Calculated properties

r2SCAN run on near-interface interstitial H atom in the Si3N4-on-GaN(1-100) stack, host a-Si3N4, depth from interface 2: 1.3 Å, bonded neighbors: 1 N at q = +1, 1 Si at q = -1 (remark: one site in one model; shallow levels aren't counted; its depth differs with its charge) finished: stable charge state across the GaN band gap = 1 e